First-principles data

formula  space group  system  method  remark  result
Mg4RhCu  P4/mmm  -  HSE06  -  density of states within about 0.2 eV of the Fermi level 0.248 states/eV per atom
SrAlF6  Fm-3m  -  r2SCAN+D3(BJ)  -  density of states within about 0.2 eV of the Fermi level 1.673 states/eV per atom
IrIn2  P4/mmm  -  HSE06  -  density of states within about 0.2 eV of the Fermi level 0.234 states/eV per atom; mean Fermi velocity 9.953 10⁵ m/s
Hf2Mn3Ir  R-3m  -2% biaxial strain in the (11-20) plane  HSE06  not the ground state  density of states within about 0.2 eV of the Fermi level 0.366 states/eV per atom; spin polarisation near the Fermi level 4.31 %; largest spin moment on one atom 3.712 μB; energy relative to the unstrained cell 12.84 meV/atom; mean in-plane stress, positive in tension -6.365 GPa
TaTiVN3  P-6  -  optB88-vdW  -  density of states within about 0.2 eV of the Fermi level 0.264 states/eV per atom
ordered TaVW0.5Mo0.5  P4mm  on the lattice of Ta2V2WCr  r2SCAN+rVV10  -  density of states within about 0.2 eV of the Fermi level 0.972 states/eV per atom
Mg2Y3Al  P-3m1  -  HSE06  -  density of states within about 0.2 eV of the Fermi level 0.693 states/eV per atom; shear modulus (Hill average) 35.72 GPa; Young's modulus (Hill average) 87.10 GPa; elastic constant C11 116.0 GPa; elastic constant C12 27.80 GPa; elastic constant C13 12.74 GPa
HfTaAl2  Cmmm  -  r2SCAN  -  density of states within about 0.2 eV of the Fermi level 0.498 states/eV per atom; mean Fermi velocity 5.614 10⁵ m/s; Drude plasma energy (mean over directions) 5.662 eV; resistivity times mean free path, ρλ (mean over directions) 10.29 10⁻¹⁶ Ω m²